Task: estimate the PBEsol ΔSCF on r2SCAN+rVV10 geometries result for a surface W atom (bonded to 10 W, and to Ga of the adsorbate; level with the adsorbate-free surface's top heavy atom) beside intact adsorbed GaMe3 on adsorbate-free W (110) facet (at a coverage of 0.88/nm²) (remark: its lab check passed, but had no case like this; at best metastable, as a reacted form is lower).
Answer: W 4f7/2 core-level binding energy relative to E_F (calibrated against one experimental peak) 31.11 eV and W 4f7/2 BE shift from the substrate signal -0.28 eV